DFT results

rev-vdW-DF2 gives the band of the O-H stretch of weakly hydrogen-bonded OH bonded to Si (the higher in wavenumber of 2 such; one mode per cell) at the reacting site after the step O-Ru(C5H5)* + H2O + H2O → O-Ru(OH)* + CpH + H2O (earlier: RuCp2 binds at O-H and loses Cp as CpH) on alpha-cristobalite SiO2 (101) surface carrying 4.9 × 10¹⁴ single silanols/cm² (1.6 nm² cell) (remark: not checked against measurements; the product may have lower forms) an infrared intensity (per cell, field normal to the surface) of 16 km/mol. r2SCAN+rVV10 gives the band of the symmetric C-H stretch of CH3 bonded to N (2 modes per cell) at the reacting site after the step Si-H* + Mo(NtBu)2(NMe2)2 → Si-Mo(NtBu)2(NMe2)* + HNMe2 on H-terminated Si(100)-(2×1) (one H per dimer atom) (1.2 nm² cell) (remark: not checked against measurements; the product may have lower forms) an infrared intensity (per cell, field normal to the surface) of 31 km/mol.